compound & space group & case & theory & remark & result & experiment \\
\hline
Ba$_2$MgO$_3$ & Immm & - & HSE06 & - & mass density 5.670 g/cc; mean nearest-neighbour distance 2.389 Å; lattice parameter a 3.465 Å; c 11.24 Å & - \\
TiAgNiAl & F-43m & - & r2SCAN & - & mass density 6.933 g/cc; mean nearest-neighbour distance 2.658 Å; lattice parameter a 6.138 Å; ⟨d$_{NN}$⟩ (Ag site, 8-fold coordination) 2.658 Å & - \\
WAu5 & R32 & - & r2SCAN & - & mass density 18.88 g/cc; mean nearest-neighbour distance 2.813 Å; lattice parameter a 4.902 Å; c 14.82 Å; ⟨d$_{NN}$⟩ (Au site, 12-fold coordination) 2.897 Å & - \\
TaTi3C2N2 & P3m1 & - & PBEsol & - & mass density 7.539 g/cc; mean nearest-neighbour distance 2.164 Å; lattice parameter a 3.012 Å; c 10.56 Å; ⟨d$_{NN}$⟩ (Ti site, 6-fold coordination) 2.173 Å & - \\
La2AlTe & Cmcm & - & r2SCAN & - & mass density 5.521 g/cc; mean nearest-neighbour distance 3.123 Å; lattice parameter a 4.710 Å; lattice constant b 24.81 Å; c 4.451 Å; ⟨d$_{NN}$⟩ (Al site, 9-fold coordination) 3.231 Å & - \\
WVPd$_4$ & P4/mmm & - & PBEsol & - & mass density 12.74 g/cc; mean nearest-neighbour distance 2.679 Å; lattice parameter a 2.725 Å; c 11.59 Å; ⟨d$_{NN}$⟩ (V site, 12-fold coordination) 2.664 Å & - \\
ordered PdGe$_{0.5}$Si$_{0.5}$ & Fm-3m & - & r2SCAN & - & mass density 8.805 g/cc; mean nearest-neighbour distance 2.678 Å; lattice parameter a 6.185 Å; ⟨d$_{NN}$⟩ (Pd site, 8-fold coordination) 2.678 Å & - \\
Al3BP4 & P-4m2 & - & r2SCAN & - & mass density 2.466 g/cc; mean nearest-neighbour distance 2.252 Å; lattice parameter a 3.672 Å; c 10.77 Å; ⟨d$_{NN}$⟩ (Al site, 4-fold coordination) 2.332 Å & - \\
CaEr2S3 & P-3m1 & - & PBEsol & - & mass density 6.179 g/cc; mean nearest-neighbour distance 2.755 Å; lattice parameter a 3.899 Å; c 9.611 Å; ⟨d$_{NN}$⟩ (Er site, 6-fold coordination) 2.749 Å & - \\
Ba$_2$SiO$_4$ & I4/mmm & - & r2SCAN & - & mass density 6.222 g/cc; mean nearest-neighbour distance 2.069 Å; lattice parameter a 3.882 Å; c 12.98 Å; ⟨d$_{NN}$⟩ (Si site, 6-fold coordination) 1.874 Å & Ba2SiO4 (Pnma): density = 5.4 g/cm³ \\
TiZrGe & P4/nmm & - & r2SCAN & - & mass density 6.343 g/cc; mean nearest-neighbour distance 2.647 Å; lattice parameter a 3.868 Å; c 7.411 Å; ⟨d$_{NN}$⟩ (Zr site, 8-fold coordination) 2.812 Å & - \\
At6 Cs2 K3 Rb1 & #8 & - & HSE06 & - & mass density 4.365 g/cc; mean nearest-neighbour distance 3.745 Å; lattice parameter a 28.00 Å; lattice constant b 5.360 Å; c 9.287 Å; lattice angle β of the conventional cell 109.4 degrees & - \\
Al5P4Sb & Cm & - & HSE06 & - & mass density 2.869 g/cc; mean nearest-neighbour distance 2.396 Å; lattice parameter a 13.14 Å; lattice constant b 3.965 Å; c 9.716 Å; lattice angle β of the conventional cell 119.5 degrees & - \\
KMg$_4$P$_3$ & P4/mmm & - & PBEsol & - & mass density 2.040 g/cc; mean nearest-neighbour distance 2.688 Å; lattice parameter a 4.320 Å; c 10.00 Å; d$_{avg}$ (P site to first-shell neighbours) 2.611 Å & - \\
CdSe & Fm-3m & +1% biaxial strain in the (001) plane & r2SCAN & - & mass density 6.831 g/cc; mean nearest-neighbour distance 2.822 Å; smallest first-neighbour distance of selenium 2.822 Å; longest center-to-vertex distance in the Se coordination polyhedron 2.871 Å; lattice strain perpendicular to the (001) planes -0.741 % & unstrained CdSe (cadmoselite, wurtzite type, P63mc): density = 5.66 g/cm³ (X-ray density) \\
TiNiSi & F-43m & - & PBEsol & - & mass density 5.327 g/cc; mean nearest-neighbour distance 2.389 Å; lattice parameter a 5.517 Å; ⟨d$_{NN}$⟩ (Si site, 4-fold coordination) 2.389 Å & - \\
InGaPSb & P222$_1$ & - & r2SCAN & - & mass density 5.149 g/cc; mean nearest-neighbour distance 2.530 Å; lattice parameter a 6.019 Å; lattice constant b 6.040 Å; c 5.985 Å; ⟨d$_{NN}$⟩ (Sb site, 4-fold coordination) 2.698 Å & - \\
Na$_2$CaMgAs$_2$ & P-4m2 & - & r2SCAN & - & mass density 2.761 g/cc; mean nearest-neighbour distance 2.846 Å; lattice parameter a 4.663 Å; c 7.195 Å; ⟨d$_{NN}$⟩ (Na site, 14-fold coordination) 3.602 Å & - \\
Ni2Ag3 & R-3m & - & r2SCAN & - & mass density 9.975 g/cc; mean nearest-neighbour distance 2.687 Å; lattice parameter a 2.760 Å; c 33.39 Å; ⟨d$_{NN}$⟩ (Ni site, 12-fold coordination) 2.724 Å & - \\
BeO2 & Pa-3 & +2% biaxial strain in the (001) plane & r2SCAN & - & mass density 3.404 g/cc; mean nearest-neighbour distance 1.568 Å; smallest first-neighbour distance of beryllium 1.780 Å; longest center-to-vertex distance in the Be coordination polyhedron 1.861 Å; lattice strain perpendicular to the (001) planes -1.617 % & - \\
KYIn$_2$I$_5$Cl & P1 & - & HSE06 & - & mass density 3.733 g/cc; mean nearest-neighbour distance 3.035 Å; lattice parameter a 8.387 Å; lattice constant b 8.694 Å; c 8.458 Å; mean nearest-neighbour (NN) separation for chlorine 2.590 Å & - \\
Al$_7$P$_3$As$_3$Sb & R3m & - & r2SCAN & - & mass density 3.283 g/cc; mean nearest-neighbour distance 2.422 Å; lattice parameter a 4.001 Å; c 68.77 Å; ⟨d$_{NN}$⟩ (Al site, 4-fold coordination) 2.454 Å & - \\
MnVF$_6$ & R-3 & - & r2SCAN & - & mass density 3.649 g/cc; mean nearest-neighbour distance 1.891 Å; lattice parameter a 5.041 Å; c 13.64 Å; ⟨d$_{NN}$⟩ (V site, 6-fold coordination) 1.870 Å & - \\
CaHgC$_4$N$_4$S$_4$ & I-4 & - & r2SCAN & - & mass density 2.777 g/cc; mean nearest-neighbour distance 1.491 Å; lattice parameter a 11.89 Å; ⟨d$_{NN}$⟩ (Ca site, 4-fold coordination) 2.357 Å & - \\
VNb$_2$CN$_2$ & I4/mmm & - & r2SCAN & - & mass density 7.358 g/cc; mean nearest-neighbour distance 2.096 Å; lattice parameter a 3.058 Å; c 13.36 Å; ⟨d$_{NN}$⟩ (V site, 6-fold coordination) 2.183 Å & - \\
HfPd$_2$Al & P4/mmm & - & PBEsol & - & mass density 11.13 g/cc; mean nearest-neighbour distance 2.677 Å; lattice parameter a 2.980 Å; c 7.023 Å; shortest Pd–X distance (X any atom) 2.606 Å & - \\
NbMo$_3$CN$_3$ & P3m1 & - & r2SCAN & - & mass density 8.765 g/cc; mean nearest-neighbour distance 2.182 Å; lattice parameter a 2.891 Å; c 11.38 Å; ⟨d$_{NN}$⟩ (Nb site, 6-fold coordination) 2.196 Å & - \\
MnVCo6Ga4 & C2/m & - & r2SCAN & doubtful & mass density 8.740 g/cc; mean nearest-neighbour distance 2.446 Å; lattice parameter a 8.091 Å; lattice constant b 5.743 Å; c 6.379 Å; lattice angle β of the conventional cell 108.8 degrees & - \\
Ga$_3$InN$_3$As & P3m1 & - & r2SCAN & - & mass density 6.055 g/cc; mean nearest-neighbour distance 2.037 Å; lattice parameter a 3.142 Å; c 14.14 Å; d$_{avg}$ (In site to first-shell neighbours) 2.211 Å & - \\
MgAl2Se3S & Cm & - & r2SCAN & - & mass density 3.372 g/cc; mean nearest-neighbour distance 2.361 Å; lattice parameter a 7.664 Å; lattice constant b 7.586 Å; c 5.883 Å; lattice angle β of the conventional cell 91.05 degrees & - \\
HfAl2Si & I-4m2 & - & r2SCAN & - & mass density 6.745 g/cc; mean nearest-neighbour distance 2.743 Å; lattice parameter a 3.880 Å; c 8.523 Å; ⟨d$_{NN}$⟩ (Hf site, 12-fold coordination) 2.836 Å & - \\
Ca$_2$CoNiIn$_4$ & Amm2 & - & r2SCAN & doubtful: a missing or small moment may come from starting with too little spin, or none & mass density 6.408 g/cc; mean nearest-neighbour distance 2.722 Å; lattice parameter a 7.557 Å; lattice constant b 4.302 Å; c 10.47 Å; ⟨d$_{NN}$⟩ (Co site, 9-fold coordination) 2.818 Å & - \\